Task: estimate the PBEsol result for WCo3 (space group Pmmn).
Answer: formation energy -0.10 eV per atom

Task: estimate the HSE06 result for InSnBi (space group F-43m) (remark: doubtful: it includes the strain energy of another functional's geometry).
Answer: formation energy 0.14 eV per atom

Q: What does r²SCAN give for IrPt3Sb8 (space group R-3)?
A: The formation energy is -0.48 eV per atom.

Task: estimate the PBEsol result for SnSi5Ge8 (space group Cm).
Answer: formation energy 0.04 eV per atom

Q: What does optPBE-vdW give for CsKNiCl5 (space group Imm2)?
A: The formation energy is -1.49 eV per atom.

Q: What does MS-PBEl give for In5GaP4Sb2 (space group Cm) (remark: doubtful: it includes the strain energy of another functional's geometry)?
A: The formation energy is -0.14 eV per atom.

Q: What does PET-MAD-S 1.6 (machine-learned potential) give for YPo (space group Fm-3m)?
A: The formation energy is -1.08 eV per atom.

Task: estimate the PET-OMat-S (machine-learned potential) result for RuAgCu2 (space group P3m1).
Answer: formation energy 0.27 eV per atom

Task: estimate the N12 result for LuY2FeCo8 (space group R3m) (remark: doubtful: it includes the strain energy of another functional's geometry).
Answer: formation energy -0.15 eV per atom

Task: estimate the MACE-MPA-0 (machine-learned potential) result for Rb2SrZn2Se3S (space group Cm).
Answer: formation energy -1.20 eV per atom

Q: What does HSE06 give for Y2SiSe (space group I4_1/amd) (remark: doubtful: it includes the strain energy of another functional's geometry)?
A: The formation energy is -1.52 eV per atom.

Task: estimate the r2SCAN+rVV10 result for Na2AgBi3ZrS8 (space group C2/m) (remark: doubtful: it includes the strain energy of another functional's geometry).
Answer: formation energy -0.97 eV per atom

Q: What does r²SCAN give for NbNiSn (space group F-43m)?
A: The formation energy is -0.19 eV per atom.

Q: What does SOGGA give for Ru12AlGa2 (space group I4/m)?
A: The formation energy is 0.00 eV per atom.

Q: What does PET-OMAD-S (machine-learned potential) give for Ag3I2ClBr6 (space group C2/m)?
A: The formation energy is -0.29 eV per atom.

Q: What does mBEEF give for Sc2Mn3Al (space group R-3m) (remark: doubtful: it includes the strain energy of another functional's geometry)?
A: The formation energy is 0.02 eV per atom.

Q: What does r²SCAN give for Co3Ni8 (space group C2/m)?
A: The formation energy is -0.01 eV per atom.

Q: What does MS0 give for Y3Ni2Zn (space group P4/mmm) (remark: doubtful: it includes the strain energy of another functional's geometry)?
A: The formation energy is -0.34 eV per atom.

Task: estimate the r²SCAN result for Nb3TaCo4Si4 (space group Pmm2) (remark: doubtful: it includes the strain energy of another functional's geometry).
Answer: formation energy -0.25 eV per atom

Q: What does r2SCAN-L give for Hf4C2SbAs (space group P-6m2) (remark: doubtful: it includes the strain energy of another functional's geometry)?
A: The formation energy is -0.94 eV per atom.

Task: estimate the PBEsol result for Nb2Ta2VAl (space group C2/m).
Answer: formation energy 0.00 eV per atom

Q: What does r²SCAN give for LaAgZn2 (space group Fm-3m)?
A: The formation energy is -0.25 eV per atom.

Q: What does TM give for Ta2WC3 (space group I4/mmm) (remark: doubtful: it includes the strain energy of another functional's geometry)?
A: The formation energy is -0.40 eV per atom.

Task: estimate the PBEsol result for Mg2SeTe (space group P3m1).
Answer: formation energy -1.00 eV per atom

Task: estimate the SOGGA11 result for Ti6In6PN2 (space group C2/m) (remark: doubtful: it includes the strain energy of another functional's geometry).
Answer: formation energy -0.74 eV per atom

Task: estimate the HSE06 result for InNbO3 (space group R-3) (remark: doubtful: it includes the strain energy of another functional's geometry).
Answer: formation energy -2.15 eV per atom

Task: estimate the vdW-DF-C09 result for a sheet of GaAlSe3 (space group C2/m) (layer number N = 1) (remark: doubtful: it includes the strain energy of another functional's geometry).
Answer: formation energy -0.59 eV per atom

Task: estimate the r2SCAN+D3(BJ) result for Mg2GeSi2O8 (space group C2/m) (remark: doubtful: it includes the strain energy of another functional's geometry).
Answer: formation energy -2.67 eV per atom

Q: What does PBEsol give for TaWMo4RuIr (space group Pmm2)?
A: The formation energy is -0.08 eV per atom.

Task: estimate the r²SCAN result for orthorhombic SrCuO2.
Answer: formation energy -1.92 eV per atom

Task: estimate the r²SCAN result for MoInO4 (space group P2_1/c).
Answer: formation energy -1.98 eV per atom

Q: What does MACE-MPA-0 (machine-learned potential) give for Zr3NbFe4P4 (space group Pm)?
A: The formation energy is -1.02 eV per atom.